Computed values

Formula; Space group; System; Method; Remark; Result
reaction TiBr4(g) + 7/2 [AlCl3]2(g) + 13/2 H2(g) → Al3Ti(s) + 4 AlBrCl2(g) + 13 HCl(g); -; -; rev-vdW-DF2; this method missed its lab check, putting depositions too far uphill; "electronic reaction energy 16.72 eV; reaction free energy with each gas at 1 bar (200 °C) 12.05 eV; reaction free energy with each gas at 1 bar (300 °C) 11.12 eV; reaction free energy with each gas at 1 bar (400 °C) 10.20 eV"
L10 CuAu; P4/mmm; r2SCAN-relaxed structure; PBEsol; the lattice has imaginary phonons at 295 K in one or more functionals; mean Fermi velocity 11.5 ×10⁵ m/s